When F on S's site next to interstitial H in 2H-MoS2 [P63/mmc] (2H polytype, at the measured lattice, charge 0, atom: S with 3 Mo at 2.39 to 2.41 Å, 3.7 Å from the defect) is calculated with r2SCAN meta-GGA, the ground-state Bader charge of S is -0.64 e and the Bader charge difference Δq of S (defective minus pristine crystal) is -0.01 e.

When one S atom captured by the Al monovacancy in scandium trialuminide [Pm-3m, No. 221] (8 Al and 4 Sc around the sulfur atom) is calculated with r2SCAN meta-GGA, the Bader charge on S is -1.72 e and the QTAIM atomic basin volume of S is 23.4 Å3.

We ran r2SCAN meta-GGA on Ta substituting for W (Ta<sub>W</sub>) in 2H-tungsten(IV) sulfide (2H polytype, at the measured lattice, charge -1, atom: S with 2 W at 2.41 Å and 1 Ta at 2.44 Å, 2.4 Å from the defect) and found that its ground-state Bader charge of S is -0.75 e and its Bader charge difference Δq of S (defective minus pristine crystal) is -0.07 e.

We ran r2SCAN on r2SCAN+rVV10 geometries on an S atom (in F3S; bonded to 3 F, and to 2 Ru of the surface) of reacted SF4 (split into F3S (on Ru) and F (on Ru)) on Ru(0001) (clean surface) (surface coverage 0.99 nm⁻²) (remark: other products may be lower) and found that its ground-state Bader charge of S is 1.51 e, its QTAIM charge of S in the presence of the core hole, including the hole's charge is 0.92 e and its extra electrons in the adsorbate's Bader volumes with the core hole relative to the ground state (overestimate of charge transfer) is 1.11.

We ran r2SCAN on r2SCAN+rVV10 geometries on an S atom (in F4S, which has no bond to the surface; bonded to 4 F) of reacted SF6 (split into F4S (with no bond to the surface) and 2 × F (on Ti)) on fully oxygen-covered TiN(111), with the O adatoms extending the N sublattice and a third of them carrying H (surface coverage 1.08 nm⁻²) (remark: an idealized termination; other products may be lower) and found that its ground-state Bader charge of S is 2.58 e.

We ran r2SCAN on r2SCAN+rVV10 geometries on an S atom (bonded to H and C, and to Zr of the surface; donating an H bond to O) of intact adsorbed EtSH on bare monoclinic ZrO2(-111) (coverage 0.75 per nm²) and found that its ground-state Bader charge of S is -0.19 e, its QTAIM charge of S in the presence of the core hole, including the hole's charge is -0.14 e and its extra electrons in the adsorbate's Bader volumes with the core hole relative to the ground state (overestimate of charge transfer) is 0.23.

When an S atom (bonded to 4 F) of gaseous sulfur tetrafluoride (SF4) (isolated molecule) is calculated with r2SCAN on r2SCAN+rVV10 geometries, the ground-state Bader charge of S is 2.63 e and the QTAIM charge of S in the presence of the core hole, including the hole's charge is 2.30 e.

When S on Rh's site at the intrinsic stacking fault on (111) in Rh [Fm-3m] is calculated with r2SCAN meta-GGA, the Bader charge on S at the site closest to the fault plane is -0.32 e, the distance between sulfur and its closest atom, for S on the site nearest the fault plane is 2.319 Å, the Q<sub>Bader</sub>(S), far from the fault is -0.33 e, the d<sub>NN</sub>(S) far from the fault is 2.335 Å and the ΔV<sub>rel</sub> at a site remote from the fault plane is 2.1 Å3.

When an S atom (in F2S; bonded to 2 F, and to O of the surface) of reacted SF4 (split into F2OS (with O from the slab, with no bond to the surface), HF (with H from the slab, with no bond to the surface) and F (on Al)) on amorphous Al2O3 with 7.2 OH per nm² (coverage 0.90 per nm²) is calculated with r2SCAN on r2SCAN+rVV10 geometries (remark: one small patch, and a learned potential made the glass; the surface is metastable, as it has a lower form; other products may be lower), the ground-state Bader charge of S is 2.62 e.

When C on O's site next to S on O's site in monoclinic HfO2 [P21/c] (charge 0, on the O site with 3 Hf at 2.04 to 2.14 Å and the O site with 4 Hf at 2.14 to 2.25 Å, atom: S with 1 C at 1.82 Å and 6 Hf at 2.51 to 3.04 Å, part of the defect) is calculated with r2SCAN meta-GGA, the ground-state Bader charge of S is -0.71 e.

When an S atom (bonded to 2 Ni and 2 Al of the surface) of adsorbed atomic S on bare NiAl(110) (coverage 1.08 per nm²) is calculated with r2SCAN on r2SCAN+rVV10 geometries, the ground-state Bader charge of S is -1.11 e, the QTAIM charge of S in the presence of the core hole, including the hole's charge is -0.81 e and the extra electrons in the adsorbate's Bader volumes with the core hole relative to the ground state (overestimate of charge transfer) is 0.70.

We ran r2SCAN meta-GGA on sulfur on a nitrogen site at an I2-type (0001) stacking fault in aluminium nitride [P6<sub>3</sub>mc, No. 186] (q = +1) and found that its Bader charge on S at the site closest to the fault plane is -1.74 e, its distance between sulfur and its closest atom, for S on the site nearest the fault plane is 2.209 Å, its Q<sub>Bader</sub>(S), far from the fault is -1.74 e and its d<sub>NN</sub>(S) far from the fault is 2.208 Å.

We ran r2SCAN on r2SCAN+rVV10 geometries on an S atom (bonded to H and C, and to 2 Mo of the surface) of intact adsorbed EtSH on Mo(110) (clean surface) (surface coverage 0.89 nm⁻²) (remark: at best metastable, as a reacted form is lower) and found that its ground-state Bader charge of S is -0.24 e, its QTAIM charge of S in the presence of the core hole, including the hole's charge is -0.39 e and its extra electrons in the adsorbate's Bader volumes with the core hole relative to the ground state (overestimate of charge transfer) is 0.76.

When sulfur on a silicon site at a coherent twin boundary (CTB) on (111) in elemental silicon [Fd-3m, No. 227] (q = 0) is calculated with r2SCAN (VASP), the Bader charge on S at the site closest to the fault plane is -1.0 e, the d<sub>min</sub>(S–Si) at the site closest to the fault plane is 2.449 Å, the off-center displacement of S at the site closest to the fault plane is 0.00 Å, the Q<sub>Bader</sub>(S), far from the fault is -1.0 e, the shortest nearest-neighbour distance d(S–Si) at a site remote from the fault is 2.438 Å and the off-site shift Δr(S) at a site remote from the fault is 0.01 Å.

When an S atom (bonded to 2 C, and to Cu of the surface) of intact adsorbed thiophene on Cu(111) (clean surface) (surface coverage 1.14 nm⁻²) is calculated with r2SCAN on r2SCAN+rVV10 geometries, the ground-state Bader charge of S is 0.22 e, the QTAIM charge of S in the presence of the core hole, including the hole's charge is -0.07 e and the extra electrons in the adsorbate's Bader volumes with the core hole relative to the ground state (overestimate of charge transfer) is 0.68.

When S at an interstitial site (S<sub>i</sub>) in cobalt monoaluminide [Pm-3m, No. 221] (energetically preferred site, S with 4 Co and 2 Al neighbors) is calculated with r2SCAN meta-GGA (remark: run without spin, though r2SCAN would give the crystal moments), the Bader charge on S is -1.55 e and the QTAIM atomic basin volume of S is 14.8 Å3.

When an S atom (bonded to H and C, and to Ga of the surface) of intact adsorbed EtSH on bare non-crystalline InGaZnO<sub>4</sub> (surface coverage 0.86 nm⁻²) is calculated with r2SCAN on r2SCAN+rVV10 geometries (remark: one small patch, and a learned potential made the glass; at best metastable, as a reacted form is lower), the ground-state Bader charge of S is 0.00 e, the QTAIM charge of S in the presence of the core hole, including the hole's charge is -0.08 e and the extra electrons in the adsorbate's Bader volumes with the core hole relative to the ground state (overestimate of charge transfer) is 0.23.

When sulfur on a phosphorus site at a coherent twin boundary (CTB) on (111) in indium monophosphide [F-43m, No. 216] (twinned by rotation, not reflection, net charge +1) is calculated with r2SCAN (VASP), the Bader charge on S at the site closest to the fault plane is -0.9 e, the d<sub>min</sub>(S–In) at the site closest to the fault plane is 2.663 Å, the off-center displacement of S at the site closest to the fault plane is 0.00 Å, the Q<sub>Bader</sub>(S), far from the fault is -0.9 e, the shortest nearest-neighbour distance d(S–In) at a site remote from the fault is 2.664 Å and the off-site shift Δr(S) at a site remote from the fault is 0.00 Å.

When S on Si's site in 4H-SiC [P63mc] (4H polytype, charge 0, on the Si site with 4 C at 1.88 to 1.89 Å, atom: S with 3 C at 1.80 to 1.81 Å, part of the defect) is calculated with r2SCAN meta-GGA, the ground-state Bader charge of S is 0.27 e.

When a S–N defect pair (S<sub>N</sub>–N<sub>i</sub>) in wurtzite gallium mononitride (charge 0, atom: S with 1 N at 1.64 Å and 2 Ga at 2.15 to 2.16 Å, part of the defect) is calculated with r2SCAN meta-GGA, the ground-state Bader charge of S is -0.17 e.

When a surface S atom (bonded to 2 H and Zn; donating 2 H bonds to S; 0.1 Å below the surface's top heavy atom; one of 4 alike) of zinc-blende ZnS(110), with one H2S for each top Zn, a third of them split into SH and H is calculated with r2SCAN on r2SCAN+rVV10 geometries (remark: the surface is metastable, as it has a lower form), the ground-state Bader charge of S is -0.17 e, the QTAIM charge of S in the presence of the core hole, including the hole's charge is -0.19 e and the initial-state S 2p3/2 CLS range over like atoms (max − min) is 0.27 eV.

When decohesion at a (111) layer of sulfur atoms substituting for aluminum in aluminium [Fm-3m, No. 225] (1 S per 4 primitive in-plane unit cells (planar density 3.63 × 10¹⁴ cm⁻²), electrically neutral cell, fracture plane between layers 2.30 Å apart, S inside the crystal before fracture) is calculated with r2SCAN meta-GGA, the Bader charge on S is -1.83 e, the minimum S-Al distance is 2.294 Å and the dilation normal to the plane of the sheet is 0.24 Å.

We ran r2SCAN on r2SCAN+rVV10 geometries on an S atom (bonded to H and C, and to Ta of the surface) of intact adsorbed EtSH on distorted cubic TaN(100) without adsorbates (surface coverage 0.65 nm⁻²) (remark: the thin slab distorts; the surface is metastable, as it has a lower form) and found that its ground-state Bader charge of S is -0.07 e, its QTAIM charge of S in the presence of the core hole, including the hole's charge is -0.23 e and its extra electrons in the adsorbate's Bader volumes with the core hole relative to the ground state (overestimate of charge transfer) is 0.86.

We ran r2SCAN on r2SCAN+rVV10 geometries on an S atom (in C6H5S; bonded to C, and to 2 Co of the surface) of reacted PhSH (split into C6H5S (on Co) and H (on Co)) on Co(0001) (clean surface) (surface coverage 1.19 nm⁻²) (remark: other products may be lower) and found that its ground-state Bader charge of S is -0.27 e, its QTAIM charge of S in the presence of the core hole, including the hole's charge is -0.28 e and its extra electrons in the adsorbate's Bader volumes with the core hole relative to the ground state (overestimate of charge transfer) is 0.81.